At the HSE06 level, RuRh3Al4 in Pmmm, #47 shows a lowest ω_opt(Γ) (< 0 if imaginary) of 124.9 cm⁻¹.
According to PBEsol, La3AuS6 in P-1, #2 ((001) plane strained biaxially by -1.2%) has a lowest ω_opt(Γ) (< 0 if imaginary) of 30.82 cm⁻¹.
At the GFN1-xTB (tight binding) level, B5N4Sb in Imm2 shows a lowest ω_opt(Γ) (< 0 if imaginary) of -610.3 cm⁻¹.
At the HSE06 level, MnAlH6 in R-3, #148 (remark: doubtful: it relaxed to a cell whose proportions differ from the given one's by over 8%) shows a lowest ω_opt(Γ) (< 0 if imaginary) of 191.6 cm⁻¹.